Q: What does HSE06 hybrid DFT give for B on Ga's site next to a vacancy of Ga in wurtzite GaN in P63mc (charge -1, spin 1, about C1 symmetry, nucleus: Ga with 4 N at 1.93 to 1.99 Å, 1.99 Å from the atom with the most spin) (remark: the isotropic part lacks core polarization)?
A: The smallest-magnitude principal value of the ⁶⁹Ga hyperfine tensor is -47.5 MHz, the intermediate-magnitude principal value of the ⁶⁹Ga hyperfine tensor is -48.6 MHz and the ⁶⁹Ga principal hyperfine coupling constant (largest in magnitude) is -50.7 MHz.

Q: What does HISS give for interstitial H near the interface of h-BN on monolayer MoS2 (0.5 Å into the h-BN from interface 1, bonded to 1 N at charge +1, bonded to 1 S at charge -1, Fermi level at the VBM of monolayer MoS2, against H2 molecules) (remark: one site in one model; includes a wider rearrangement of the stack; not converged with the cell's size; not checked against measurements)?
A: The formation energy for a defect charge of -1 is 3.53 eV.

Q: What does HSE06-D3//r²SCAN+rVV10 give for AlCl3(ads) on freestanding ML-MoSe2 (non-dissociative adsorption, θ = 0.66 nm⁻²) (remark: not checked against measurements)?
A: The binding energy relative to ½ Al2Cl6 (negative = more stable than ½ Al2Cl6) is -0.43 eV.

Task: estimate the rev-vdW-DF2 result for the C(CF3)CHC(CF3)OSiHO ring adsorbed on Rh(111).
Answer: shortest C–Rh bond length between adsorbate and surface 2.12 Å, shortest Si–Rh bond length between adsorbate and surface 2.27 Å, maximum F–C bond distance in the adsorbate 1.37 Å, maximum C-C bond length within the adsorbate 1.53 Å, maximum C–O bond distance in the adsorbate 1.39 Å and maximum O–Si bond distance in the adsorbate 1.71 Å